Simulation summary

Compound; System; Functional; Remark; Result
amorphous SiO2 with 4.1 OH per 100 Å² of surface; "reaction BuPO3H2 → O2P(OH)Bu* + H* (by O-H scission, opening one of the surface's Si-O bonds; BuPO3H2 = butylphosphonic acid), 1.45 nm² cell"; ωB97M-V//r2SCAN+rVV10; "r2SCAN+rVV10 missed its lab check on barriers; an unconfirmed saddle; one patch of a glass that a learned potential made; the slab has a lower form"; "activation barrier (from the adsorbed state) 0.36 eV; transition-state energy (relative to the separated reactants) -1.22 eV"
H-covered Si(001)-2×1; reaction H* + H* → H2(g) (recombinative desorption) at the two atoms of one dimer (Si-H and Si-H), 2.36 nm² cell; rev-vdW-DF2//r2SCAN+rVV10; r2SCAN+rVV10 missed its lab check on barriers; "activation barrier 2.52 eV; reverse barrier (from the adsorbed products) 0.61 eV"